CuPt-ordered Ga0.5Al0.5As, (11-20) face, t_film = 4.1 Å
functional: PET-OMat-S (machine-learned potential)
surface energy γ: 0.51 J/m2

pyrite-type ZnSe2 in Pa-3, (110) face, t_film = 9.0 Å
functional: PET-OMat-S (machine-learned potential)
surface energy γ: 0.25 J/m2

TiSiC2 in P63mc, (11-20) face, t_film = 8.1 Å
functional: DFT-PBE
surface energy γ: 1.94 J/m2

L12 Ni3Pd in Pm-3m, (111) surface, 6.3 Å film
functional: DFT-PBE
surface energy γ: 1.72 J/m2

Nb, (111) face, t_film = 4.8 Å
functional: ADP (force field)
remark: doubtful: this method may have relaxed the cell to another structure than the given one
surface energy γ: 1.75 J/m2
measured: Nb (Im-3m): mean surface energy = 2.21 J/m² (at melting point, in vacuum, zero creep)

CoFe in Amm2, (010) surface, 4.0 Å film
functional: EAM (force field)
surface energy γ: 1.78 J/m2

NdB6 in Pm-3m, (110) face, t_film = 8.7 Å
functional: DFT-r2SCAN
remark: doubtful: it includes the strain energy of another functional's geometry
surface energy γ: 3.04 J/m2

MoC in P63/mmc, (10-10) face, t_film = 7.5 Å
functional: DFT-PBE
remark: doubtful: it includes the strain energy of another functional's geometry
surface energy γ: 2.17 J/m2

ordered Al0.5In0.5N in R-3m, (11-20) face, t_film = 9.2 Å
functional: DFT-r2SCAN
remark: doubtful: it includes the strain energy of another functional's geometry
surface energy γ: 2.00 J/m2

Ag2Cu3Cl4Br in R3m, (11-20) surface, 5.9 Å film
functional: DFT-PBE
surface energy γ: -0.06 J/m2

GaAl2N3 in Cmc21, (100) face, t_film = 4.7 Å
functional: MACE-MPA-0 (machine-learned potential)
surface energy γ: 2.18 J/m2

ZrHfO4 in I-4m2, (100) surface, 8.0 Å film
functional: DFT-PBEsol
remark: doubtful: it includes the strain energy of another functional's geometry
surface energy γ: 1.01 J/m2